First-principles data

Task: estimate the r²SCAN+rVV10 with HSE06 band edges result for an InN(11-20)/AgAlSe2(101) heterostructure.
Answer: valence band offset of the film with respect to the substrate -0.176 eV and conduction band offset of the film with respect to the substrate -1.80 eV

Task: estimate the r²SCAN+rVV10 with HSE06 band edges result for a SrCl2(111)/Si(111) heterostructure.
Answer: valence band offset of the film with respect to the substrate -3.64 eV and conduction band offset of the film with respect to the substrate 1.89 eV

Task: estimate the r²SCAN+rVV10 with HSE06 band edges result for P-4m2 Si3Ge(210) [diamond structure (310)] on Fm-3m RbH(100).
Answer: valence band offset of the film with respect to the substrate 1.28 eV and conduction band offset of the film with respect to the substrate -1.80 eV

Q: What does r²SCAN+rVV10 with HSE06 band edges give for I-42m Cu2WS4(001) on Cmc21 Bi2SiO5(100)?
A: The valence band offset of the film with respect to the substrate is 1.17 eV and the conduction band offset of the film with respect to the substrate is -0.262 eV.

Q: What does r²SCAN+rVV10 with HSE06 band edges give for Ia-3 Dy2O3(110) on Fm-3m GeTe(100) (remark: 4f levels left out)?
A: The valence band offset of the film with respect to the substrate is -3.58 eV and the conduction band offset of the film with respect to the substrate is 1.63 eV.

Q: What does r²SCAN+rVV10 with HSE06 band edges give for a BaGeF6(10-10)/PbTe(100) heterostructure?
A: The valence band offset of the film with respect to the substrate is -5.98 eV and the conduction band offset of the film with respect to the substrate is 2.19 eV.

Q: What does r²SCAN+rVV10 with HSE06 band edges give for a Sr2GeSe4(100)/GdAlO3(001) heterostructure (remark: 4f levels left out)?
A: The valence band offset of the film with respect to the substrate is 1.73 eV and the conduction band offset of the film with respect to the substrate is -2.47 eV.

Q: What does r²SCAN+rVV10 with HSE06 band edges give for a Sr3P2O8(01-12)/rhombohedral GeTe(11-20) heterostructure?
A: The valence band offset of the film with respect to the substrate is -3.48 eV and the conduction band offset of the film with respect to the substrate is 3.34 eV.

Task: estimate the r²SCAN+rVV10 with HSE06 band edges result for P-3m1 ZrS2(0001) on Fd-3m Si(111), fit 3.
Answer: valence band offset of the film with respect to the substrate -1.00 eV and conduction band offset of the film with respect to the substrate -0.445 eV

Q: What does r²SCAN+rVV10 with HSE06 band edges give for R-3m Bi2Se3(0001) on Fm-3m ZrO2(111)?
A: The valence band offset of the film with respect to the substrate is 1.96 eV and the conduction band offset of the film with respect to the substrate is -2.81 eV.

Q: What does r²SCAN+rVV10 with HSE06 band edges give for Cmcm Ta3N5(001) on R-3 YI3(0001)?
A: The valence band offset of the film with respect to the substrate is 2.18 eV and the conduction band offset of the film with respect to the substrate is 1.03 eV.

Task: estimate the r²SCAN+rVV10 with HSE06 band edges result for a KN3(100)/ScPO4(100) heterostructure.
Answer: valence band offset of the film with respect to the substrate 1.34 eV and conduction band offset of the film with respect to the substrate 0.150 eV

Task: estimate the r²SCAN+rVV10 with HSE06 band edges result for a BaO(100)/Sb2Se3(100) heterostructure.
Answer: valence band offset of the film with respect to the substrate 0.510 eV and conduction band offset of the film with respect to the substrate 2.40 eV

Task: estimate the r²SCAN+rVV10 with HSE06 band edges result for a tetragonal GeO2(110)/cubic CdS(110) heterostructure.
Answer: valence band offset of the film with respect to the substrate -2.24 eV and conduction band offset of the film with respect to the substrate -0.596 eV

Task: estimate the r²SCAN+rVV10 with HSE06 band edges result for a PbSe(100)/SrTiN2(001) heterostructure.
Answer: valence band offset of the film with respect to the substrate 0.0476 eV and conduction band offset of the film with respect to the substrate -1.56 eV

Task: estimate the r²SCAN+rVV10 with HSE06 band edges result for a CsBr(110)/AlF3(11-20) heterostructure, lattice match 2.
Answer: valence band offset of the film with respect to the substrate 6.07 eV and conduction band offset of the film with respect to the substrate 0.893 eV

Task: estimate the r²SCAN+rVV10 with HSE06 band edges result for a MgF2(100)/Te(10-10) heterostructure.
Answer: valence band offset of the film with respect to the substrate -6.27 eV and conduction band offset of the film with respect to the substrate 2.95 eV

Q: What does r²SCAN+rVV10 with HSE06 band edges give for a MgTe2O5(001)/InP(110) heterostructure?
A: The valence band offset of the film with respect to the substrate is -0.184 eV and the conduction band offset of the film with respect to the substrate is 1.71 eV.

Q: What does r²SCAN+rVV10 with HSE06 band edges give for a BaTiSi3O9(0001)/GaAs(111)A heterostructure, lattice match 2?
A: The valence band offset of the film with respect to the substrate is -2.88 eV and the conduction band offset of the film with respect to the substrate is 0.884 eV.

Q: What does r²SCAN+rVV10 with HSE06 band edges give for Pnma MoO3(100) on P42/nmc ZrO2(101), fit 3?
A: The valence band offset of the film with respect to the substrate is -1.63 eV and the conduction band offset of the film with respect to the substrate is -4.12 eV.

Q: What does r²SCAN+rVV10 with HSE06 band edges give for a PbTe(100)/Ba5Sb4(001) heterostructure, lattice match 2?
A: The valence band offset of the film with respect to the substrate is -0.435 eV and the conduction band offset of the film with respect to the substrate is -0.763 eV.

Task: estimate the r²SCAN+rVV10 with HSE06 band edges result for a CaZn2As2(0001)/c-BN(110) heterostructure.
Answer: valence band offset of the film with respect to the substrate 3.49 eV and conduction band offset of the film with respect to the substrate -1.08 eV

Q: What does r²SCAN+rVV10 with HSE06 band edges give for P-31m SrSb2O6(10-11) on Fm-3m BaF2(110)?
A: The valence band offset of the film with respect to the substrate is 1.37 eV and the conduction band offset of the film with respect to the substrate is -2.60 eV.

Task: estimate the r²SCAN+rVV10 with HSE06 band edges result for a RbLuO2(10-11)/SnO2(110) heterostructure.
Answer: valence band offset of the film with respect to the substrate 2.22 eV and conduction band offset of the film with respect to the substrate 4.53 eV